Simulation summary

According to LDA, Ga$_{4}$AlAs$_{5}$ (space group No. 8) has an atomic volume of 22.3 Å³ per atom.